According to PBEsol, AgCdInS3 [Cm] has a bulk elastic modulus of 62 GPa. At the LDA level, Sn₂Cu [#225] (remark: doubtful) shows a density of states N(E) averaged over approximately EF ± 0.2 eV of 0.508 states/eV per atom and a mean Fermi velocity ⟨vF⟩ of 10.70 10⁵ m/s. At the PBEsol level, B₃N₂P [#119] shows a volume per atom of 7.6 Å³/atom. At the MS-PBEl level, ScAlN2 [P4/nmm] shows a theoretical lowest direct bandgap of 0.591 eV. According to OFR2, MoNb₃ [#71] has a density of states N(E) averaged over approximately EF ± 0.2 eV of 0.984 states/eV per atom and a mean Fermi velocity ⟨vF⟩ of 4.714 10⁵ m/s. According to PBEsol, ordered Si₁.₅Ge₁.₅N₄ [#166] has a bulk elastic modulus of 273 GPa. At the HISS+SOC level, AgLaMgSi₂ [#22] shows a density of states N(E) averaged over approximately EF ± 0.4 eV of 0.294 states/eV per atom. At the HSE06 level, Ru₃NbB [#221] shows a ΔEf of -0.42 eV atom⁻¹. At the r2SCAN+SOC level, PbCa₄Te₅ [#139] (at 0.5 GPa) shows a theoretical band gap of 0.86 eV. At the WC level, Cs₂SeF₂Cl₄ [#139] shows a wavenumber of the lowest-lying optical phonon at the Brillouin zone centre (negative if imaginary) of -27.81 cm^-1. According to r2SCAN, Pd₂Pt [#63] (-3% uniaxial strain along [001]) has a density of states N(E) averaged over approximately EF ± 0.2 eV of 1.766 states/eV per atom, an E(ε) − E(0) of 2.526 meV per atom and a longitudinal stress in uniaxial tension (+) or compression (−) of -1.829 GPa. At the r2SCAN level, Ru₃WSi₄ [#146] shows a ΔEf of -0.48 eV atom⁻¹.